Computed values

HfO₂ (polar orthorhombic, No. 29) doped with Ba and Nb on 6.25% and 12.5% of the cation sites respectively (zero stress, one Hf₂₆Nb₄Ba₂O₆₄ special quasirandom structure (SQS)) was studied in r²SCAN+rVV10, where its CN_eff(O) equals 3.2 and its average bond distance of O to its bonded neighbors equals 2.119 Å.
Within r²SCAN+rVV10, a freestanding (001)-oriented Hf₀.₅Zr₀.₅O₂ thin film 8 cation layers thick, cut from the ferroelectric orthorhombic Pca2_1 phase (clean slab, polar axis along c, alternating Hf/Zr layers, in-plane lattice constants optimized, areas and face polarity labels taken from the as-cut slab) (remark: not checked against measurements; the film left that phase as it relaxed, and what it became depends on the search) is found to have an ε_min (in-plane principal, vs. bulk, tensile > 0) of -3.23 %, an in-plane ε_max relative to the bulk lattice parameters, tensile positive of 2.08 % and an energy lowering from in-plane lattice relaxation of 30.8 meV per cation.
CF₃CHCHC(CF₃)O adsorbed on Al/Cu-terminated θ-CuAl₂(101) was studied in detailed balance with unit sticking on RPBE//rev-vdW-DF2 (remark: the same calculation in rev-vdW-DF2 missed its lab check on binding energies; the surface itself rearranges), where its log₁₀ of the desorption rate coefficient in s⁻¹ at 200 °C equals 8.6, its log₁₀ of the desorption rate coefficient in s⁻¹ at 300 °C equals 10.4 and its log₁₀ of the desorption rate coefficient in s⁻¹ at 400 °C equals 11.6.
Within GGA-PBEsol, the band of the S-H stretch of hydrogen-bonded SH2 bonded to Zn (one mode per cell) at the reacting site before the step S-H* + SiMe3(NMe2) → S-SiMe3* + HNMe2 on sphalerite-type ZnS(110) with a 2:1 mix of molecular and dissociated (SH + H) H₂S, totaling one molecule per surface Zn (1.2 nm² supercell) is found to have a vibrational frequency in the harmonic approximation of 2056 1/cm.
Within DD-RSH-CAM, a potassium-on-molybdenum substitution in 2H-MoTe₂ (remark: this charge state isn't settled) is found to have a d_min(K–Te), q = -3 of 2.99 Å and a magnitude of the K displacement from its lattice site for defect charge -3 of 0.09 Å.
The reaction Ti-O + NH3 → Ti-NH2 + H-O of one molecule with one Ti-O bond in amorphous-phase SrTiO₃ (attack on Ti in one TiO4 unit, breaking a representative 1.78 Å bond to O with 1 Ti and 3 Sr neighbors at 99°, 108° and 133° to that bond) was studied in PBE0-D3(BJ) on r²SCAN+rVV10 geometries (remark: a learned potential made the glass; the attacked bond doesn't fully break), where its computed E_g(Γ) at the transition state equals 4.93 eV and its computed Γ-point band gap of the product supercell equals 5.01 eV.
A phosphorus-on-sulfur substitution in stibnite Sb₂S₃ (Pnma, orthorhombic) (Wyckoff position 4c, coordinated by 3 Sb at an average distance of 2.72 Å) was studied in r²SCAN+rVV10, where its phosphorus Bader net charge at a total defect charge of +5 equals 0.84 e and its phosphorus Bader net charge at a total defect charge of -1 equals -0.80 e.
An O atom (bonded to 3 In and 1 Zn; 3.96 Å from the defect) at interstitial H (charge +1; as a hydroxyl; nearest metals Zn at 2.3 Å, Zn at 2.4 Å, In at 2.7 Å, Zn at 2.9 Å and Zn at 3.2 Å) in amorphous In-Zn oxide (In:Zn = 1:3) was studied in r²SCAN (remark: such values missed their lab check; a learned potential made the glass; includes a lasting rearrangement of the glass), where its C_Q(¹⁷O) equals -2.50 MHz and its quadrupolar asymmetry parameter η_Q equals 0.41.
Within optB88-vdW//rev-vdW-DF2, the reaction Ru(C2H5)Cp(CO)2* → Ru(C2H5)Cp(CO)* + CO* on Ru(0001) precovered with 10.1 O per nm² (1.59 nm² cell) (remark: the same calculation in rev-vdW-DF2 missed its lab check on clean surfaces' barriers) is found to have an E_a from the adsorbed reactant of 0.11 eV and a TS energy shift, covered minus clean surface, gas-referenced of 1.48 eV.
Within HSE, a silicon-on-aluminum substitution neighboring a nitrogen monovacancy in 2H-AlN (charge -3, spin 1/2, about Cs symmetry, nucleus: Al with 4 N at 1.81 to 1.93 Å, 3.24 Å from the atom with the most spin, mean of 2 alike) (remark: the isotropic part lacks core polarization) is found to have a ²⁷Al Fermi contact coupling A_iso of -4.63 MHz and a ²⁷Al dipolar hyperfine coupling b (A_∥ = a_iso + 2b) of 0.24 MHz.
A copper-on-boron substitution in BN (F4̄3m, cubic) (spin-polarized, total moment 1 μB at charge state -1 and 0 μB at charge state -2) was studied in DD-r²SCAN (remark: such barriers missed their lab check, and real ones can be far lower), where its E_b,n (classical, CC diagram, q = -1 before capture) equals 2.17 eV and its activation barrier for capture of an electron at charge -1, Marcus model equals 2.13 eV.
the oxidation of the Ge–Si bond in the SiGe cluster model Ge(SiH₃)F₂-SiH₃ by HO₂⁻ in water (microsolvated by 3 additional H2O, c(etchant) = 1 mol/L, oxidation in multiple steps) was studied in LC-ωPBE-D3(BJ)/SMD//B3LYP-D4 (remark: this method missed its lab check), where its ΔG_RC relative to isolated reactants (T = 25 °C) equals 10.9 kJ/mol, its Gibbs free energy of the first intermediate (adduct) relative to the separated reactants at 25 °C equals 8.7 kJ/mol, its Gibbs energy of the second transition state relative to the separated reactants (Si-O forms and Ge-O breaks, 25 °C) equals 15.3 kJ/mol, its second-intermediate Gibbs free energy relative to the reactant asymptote, bond whole, 25 °C equals 21.5 kJ/mol, its Gibbs energy of the third intermediate relative to the separated reactants, with the bond broken and nothing in its place, 25 °C equals -20.5 kJ/mol and its Gibbs energy of the fourth transition state relative to the separated reactants (Ge-O forms and O-O breaks, 25 °C) equals 38.6 kJ/mol.
the aqueous conversion of [Ge(HPO4)(H2PO4)(OH)3(H2O)]²⁻ (octahedral, singlet, ligand bound by 2 phosphoryl O, protonated at phosphoryl O ×3) to [Ge(HPO4)2(OH)2]²⁻ (tetrahedral, singlet, ligand bound by 2 phosphoryl O, protonated at phosphoryl O ×2) (balanced by liquid water; ligand, in any protonation state: phosphate) was studied in r²SCAN-D4/SMD//B3LYP-D4 with no outer waters (remark: not checked against measurements), where its change in standard Gibbs free energy at 25 °C equals -3.7 kJ/mol.
a short-circuited W(110)/Hf₀.₅Zr₀.₅O₂(001)/W(110) capacitor with a polar Pca2_1 film (8 cation planes thick, ordered alloy, bcc W strained to fit the film, abrupt single-domain model, polarization counted from cubic fluorite, with W in place of all the outermost cations and 1 O added for each outermost cation at its top interface, polarized away from the top interface) was studied in RPBE on r²SCAN+rVV10 geometries (remark: not checked against measurements; the film became distorted at an interface), where its top-contact Schottky barrier for electrons minus that of the stoichiometric contact equals 0.83 eV.
Within HISS, oxygen vacancy (V_O) close to the interface between amorphous ZrO₂ and amorphous SiO₂ (0.3 Å from interface 2 in a-SiO₂, coordinated by 1 Si and 2 Zr) (remark: one site in one model; one charge is only metastable; includes a wider rearrangement of the stack; the same calculation in HSE06 missed its lab check) is found to have a defect level (+2/+1) above E_V of a-ZrO₂ of 5.90 eV.
Within PBEsol ΔSCF on HSE06 geometries, a Ga atom (bonded to 3 N at 1.95 to 1.97 Å and 1 O at 1.96 Å; 5.3 Å from the defect's centre; 0.8 Å into the GaN from the interface at the Ga face (0001) of GaN) at a Ga vacancy (charge 0; spin moment 3 μB; 6.1 Å into the GaN from the interface at the Ga face (0001) of GaN) in a stack of Al2O3 on GaN(0001) (remark: atoms' shifts narrowly missed their lab check; one small model of the interface; the glass has partly ordered) is found to have an initial-state contribution to the Ga 2p core-level shift relative to the same atom without the defect of 0.00 eV and a screening part of the defect-induced Ga 2p core-level shift (same atom, with vs. without the defect) of -0.09 eV.